Task: estimate the PBEsol result for the band of the O-H stretch of OH bonded to Hf and Si (one mode per cell) at the reacting site after the step Hf-O-H* + GaMe3 → Hf-O-GaMe2* + CH4 (earlier: HfCl4 binds at O-H and loses Cl as HCl, then H2O replaces the grafted group's Cl with OH, releasing HCl (three times)) on alpha-cristobalite SiO₂ (101) surface carrying 4.9 × 10¹⁴ single silanols/cm² (1.6 nm² cell) (remark: such values missed their lab check in r2SCAN+rVV10; the product may have lower forms).
Answer: harmonic normal-mode frequency 3433 1/cm

Task: estimate the r2SCAN+rVV10 result for the band of the bend of SiH bonded to two Ge and Si (the higher in wavenumber of 2 such; one mode per cell) at the reacting site after the step BH3(g) → BH2* + H* (at the two atoms of one dimer (bare Si and bare Si)) on clean Si0.25Ge0.75(001)-2×1 (2.5 nm² cell) (remark: the product may have lower forms).
Answer: harmonic normal-mode frequency 613 1/cm and harmonic wavenumber after deuteration (H → D) 448 1/cm

Task: estimate the PBEsol result for the band of the O-H stretch of hydrogen-bonded OH bonded to three Ti (the lower in wavenumber of 2 such; one mode per cell) at the reacting site after the step O-H* + MoO2Cl2 → O-MoO2Cl* + HCl on O-terminated TiN(111) (a full O layer at the next N sites) with H on 1/3 of the O atoms (0.9 nm² cell) (remark: such values missed their lab check in r2SCAN+rVV10; an idealized termination; the product may have lower forms).
Answer: harmonic normal-mode frequency 3142 1/cm

Task: estimate the r2SCAN+rVV10 result for the band of the antisymmetric Mo-O stretch of O bonded to In and Mo (one mode per cell) at the reacting site after the step MoO2Cl2 → MoO2Cl* + Cl* on clean InAs(110) (1.6 nm² cell) (remark: the product may have lower forms).
Answer: harmonic normal-mode frequency 870 1/cm